| Crystal | Symmetry | Theory | B0 [GPa] |
|---|---|---|---|
| Lu₂CoAl₈ | #123 | PET-OMat-S (machine-learned potential) | 88 |